r2SCAN+rVV10 predicts that Hg4Na4TeSe3 (space group Cm) has a hole effective mass (harmonic mean over directions) of 0.679 mₑ and an alloy formation enthalpy from the C2/m parent compounds NaHgSe and NaHgTe of 2.959 meV atom⁻¹. mBJ gives Ti2PbSnO6 (space group I4mm) a hole effective mass (harmonic mean over directions) of 0.797 mₑ. PBEsol+U predicts that Zn2BeMgTe4 (space group P3m1) has a hole effective mass (harmonic mean over directions) of 0.348 mₑ. r2SCAN+D3(BJ) predicts that PSeCl (space group P3m1) has a hole effective mass (harmonic mean over directions) of 0.771 mₑ. HLE16 predicts that Ca4AsBiO (space group I4mm) has a hole effective mass (harmonic mean over directions) of 0.365 mₑ. EV93 predicts that SnLi2GeSe2S2 (space group Fmm2) has a hole effective mass (harmonic mean over directions) of 0.563 mₑ. LDA (VWN) gives ordered Na1.5Li0.5Te (space group P-4m2) a hole effective mass (harmonic mean over directions) of 0.585 mₑ. optB88-vdW+U predicts that V2HfBaO8 (space group P-3m1) (remark: doubtful) has a hole effective mass (harmonic mean over directions) of 2.182 mₑ. TASK gives HfZrPtS6 (space group Cm) a hole effective mass (harmonic mean over directions) of 0.794 mₑ. DFT (PBEsol) gives In2Ca3O6 (space group I4/mmm) a hole effective mass (harmonic mean over directions) of 0.921 mₑ. DFT (PBEsol) predicts that GaCu2BTe3Se (space group P1) has a hole effective mass (harmonic mean over directions) of 0.180 mₑ, a shear modulus (VRH average) of 34.06 GPa, a Young's modulus E in the Hill approximation of 87.81 GPa, a highest Γ-point phonon frequency of the simulation cell of 510.4 cm-1, an alloy formation enthalpy from the I-4 parent compounds Cu2GaBSe4 and Cu2GaBTe4 of 12.53 meV atom⁻¹ and a Hill-averaged Poisson ratio of 0.289. r2SCAN-L gives Ir3Rb2CsSe6 (space group Cm) (remark: doubtful) a hole effective mass (harmonic mean over directions) of 0.942 mₑ. DFT-LDA predicts that TlLiO (space group R-3m) (remark: doubtful) has a hole effective mass (harmonic mean over directions) of 0.806 mₑ. rMGGAC gives KHCl2 (space group C2/c) (remark: doubtful) a hole effective mass (harmonic mean over directions) of 2.237 mₑ. PBEsol+D3(BJ)+U gives ZnCdMg2Se4 (space group I-42m) a hole effective mass (harmonic mean over directions) of 0.348 mₑ. r2SCAN meta-GGA gives Sc4S2TeSeH4 (space group C2/m) a hole effective mass (harmonic mean over directions) of 0.201 mₑ. DFT (PBEsol) predicts that Al2CuAsTe2 (space group I-4m2) has a hole effective mass (harmonic mean over directions) of 0.236 mₑ, a shear modulus (VRH average) of 28.87 GPa, a Young's modulus E in the Hill approximation of 75.06 GPa, an elastic tensor component C11 of 108.1 GPa and an elastic tensor component C12 of 30.68 GPa. HSE06 hybrid DFT predicts that TiRhCuSn (space group F-43m) (remark: doubtful: the gap is so narrow that the bands may be inverted) has a hole effective mass (harmonic mean over directions) of 0.603 mₑ. r2SCAN+D4 gives Mg4Hg2S3Se3 (space group P3m1) a hole effective mass (harmonic mean over directions) of 0.401 mₑ. r2SCAN meta-GGA gives LaInNa2IBr5 (space group P1) (remark: doubtful) a hole effective mass (harmonic mean over directions) of 2.418 mₑ. TASK predicts that Rb3At2IBr3Cl3 (space group Cm) (remark: doubtful) has a hole effective mass (harmonic mean over directions) of 1.430 mₑ. HSE06 hybrid DFT gives SnCaNa2STe3 (space group Cm) (remark: doubtful) a hole effective mass (harmonic mean over directions) of 0.986 mₑ. mBJ gives Bi2Li4RbCs (space group Pmm2) (remark: doubtful) a hole effective mass (harmonic mean over directions) of 0.398 mₑ. r2SCAN meta-GGA predicts that ordered Al0.5In1.5O3 (space group R3) (remark: doubtful) has a hole effective mass (harmonic mean over directions) of 2.755 mₑ. PBEsol+SOC gives YSeCl (space group F-43m) a hole effective mass (harmonic mean over directions) of 0.584 mₑ. SOGGA predicts that MgZnCdSe3 (space group P1) has a hole effective mass (harmonic mean over directions) of 0.290 mₑ. vdW-DF3-opt2 predicts that GaCd2AgSe4 (space group I-42m) has a hole effective mass (harmonic mean over directions) of 0.119 mₑ. TASK gives KO3At (space group R3c) a hole effective mass (harmonic mean over directions) of 0.383 mₑ. DFT (PBEsol) predicts that ScGa2AlN4 (space group P2/m) (remark: doubtful) has a hole effective mass (harmonic mean over directions) of 0.590 mₑ. DFT (PBEsol) predicts that Al2Ge2O7 (space group C2/m) (remark: doubtful) has a hole effective mass (harmonic mean over directions) of 1.822 mₑ. rev-vdW-DF2 gives GaCs4Br5 (space group I4) (remark: doubtful) a hole effective mass (harmonic mean over directions) of 3.203 mₑ. mBEEF gives SrCrO4 (space group I41/amd) (remark: doubtful) a hole effective mass (harmonic mean over directions) of 5.336 mₑ.